Simulation summary

Calculations on substitutional Si on the P site (Si_P) in trigonal Ga4N3P in P3m1 (1 in 4) with PBE yield an energy of substitution of 1.14 eV.